Computed values

Crystal & Space group & expt. & Functional & Remark & Formation enthalpy [eV/atom] \\
\hline
trigonal ordered Sc0.5Al0.5N & P3m1, trigonal & - & GGA-PBE & doubtful: it includes the strain energy of another functional's geometry & -1.4 \\
Er4Ni7Ga6 & Im-3m & - & GGA-PBE & - & -0.6 \\
Ge5SiN8 & I-4 & - & GGA-PBE & doubtful: it includes the strain energy of another functional's geometry & -0.1 \\
orthorhombic Au3PS4 & Pmn2_1, orthorhombic & - & LAK & doubtful: it includes the strain energy of another functional's geometry & -0.1 \\
orthorhombic SrPb & Cmcm, orthorhombic & - & GGA-PBE & - & -0.6 \\
Ca2BiCl & P3m1 & - & GGA-PBEsol & - & -1.4 \\
trigonal Ti3Se4Te2 & P-3m1, trigonal & - & GGA-PBE & doubtful: it includes the strain energy of another functional's geometry & -1.0 \\
monoclinic CdSiO3 & C2/m, monoclinic & CdSiO3 (phase not stated): formation enthalpy -271.06 kcal/mol (298 K) & optB86b-vdW & doubtful: it includes the strain energy of another functional's geometry & -2.1 \\
tetragonal Pt2NI & P-4m2, tetragonal & - & GGA-PBEsol & - & 0.6 \\
tetragonal Th2Sn & I4/mcm, tetragonal & - & r2SCAN meta-GGA & - & -0.5 \\
cubic AgCuPdAl & F-43m, cubic & - & PET-MAD-S 1.6 (machine-learned potential) & - & -0.3 \\
tetragonal LiSnS3 & P4mm, tetragonal & - & MACE-MPA-0 (machine-learned potential) & - & -0.3 \\
6R-CaSi2 & R-3m, rhombohedral & formation enthalpy -151.04 kJ/mol & GGA-PBEsol & - & -0.4 \\
tetragonal ordered Co3Ge0.5Si0.5 & P4/mmm, tetragonal & - & RPBE & doubtful: it includes the strain energy of another functional's geometry & -0.1 \\
tetragonal ordered Zr0.5Hf0.5O2 & P-4m2, tetragonal & - & PW91 & - & -3.6 \\
Li4Rh2HgPb & R3m & - & GGA-PBEsol & - & -0.3 \\
YScAl2O6 & P-3m1 & - & GGA-PBEsol & - & -3.4 \\
rhombohedral CdGePSb & R3m, rhombohedral & - & GGA-PBEsol & - & 0.2 \\
D019 Ti3Ga & P63/mmc & - & GGA-PBEsol & - & -0.4 \\
cubic ZnF2 & Fm-3m, cubic & ZnF2 (rutile, P42/mnm): formation enthalpy -176 kcal/mol, or -2.54 eV/atom & rSCAN & doubtful: it includes the strain energy of another functional's geometry & -2.5 \\
tetragonal Zn3SSe2 & I-4m2, tetragonal & - & revPBE+D3(BJ) & - & -0.6 \\
CdMg4Se5 & I-4m2 & - & PW91 & doubtful: it includes the strain energy of another functional's geometry & -1.2 \\
kalsilite (KAlSiO4) & P6_3, hexagonal & formation enthalpy -2131.4 kJ/mol, or -3.1557 eV/atom (kalsilite, 298.15 K) & DFT-LDA & doubtful: it includes the strain energy of another functional's geometry & -3.0 \\
orthorhombic Pb2TiZrO6 & Pmm2, orthorhombic & - & TPSS & doubtful: it includes the strain energy of another functional's geometry & -2.4 \\
ScAlO3 & R-3 & - & SevenNet-0 (machine-learned potential) & - & -3.3 \\
rhombohedral ordered Ti0.8Zr0.2N & R-3m, rhombohedral & - & GGA-PBEsol & - & -1.9 \\
orthorhombic SnGePb & Imm2, orthorhombic & - & GGA-PBEsol & - & 0.2 \\
trigonal Zr2TiC3 & P-3m1, trigonal & - & DFT-LDA & - & -0.9 \\
SnGe2SiO8 & P2/m & - & r2SCAN meta-GGA & doubtful: it includes the strain energy of another functional's geometry & -2.1 \\
tetragonal Ga3As2P & I-4m2, tetragonal & - & PET-OMAD-S+D3(BJ) (machine-learned potential) & - & -0.3 \\
Ba2GaSbO6 & P4/mmm & - & GGA-PBE & doubtful: it includes the strain energy of another functional's geometry & -2.1 \\
epsilon-FeSi & - & formation enthalpy -19 kcal/mol (298 K) & GGA-PBEsol & - & -0.6 \\